1. tetragonal Pd5Ag4Zn (P4/mmm): DFT (r2SCAN) volume 15.6 Å³/atom
2. cassiterite (tin dioxide), As atom occupying an O lattice site, with 6.25% arsenic: DD-r2SCANH theoretical gap between filled and empty levels 2.041 eV, net spin moment of the cell 1 μB, largest spin moment on one atom 0.472 μB
3. W3Mo2S10, neutral W-on-Mo antisite (site 1 of 2) in a sheet, 30-atom cell: DFT (PBEsol) electron affinity 3.95 eV
4. wurtzite MgSe (P63mc): r2SCAN0 theoretical widest gap near the Fermi level 4.781 eV, theoretical gap between filled and empty levels 4.781 eV; vs experiment: MgSe (zincblende, F-43m): band gap = 4.0 eV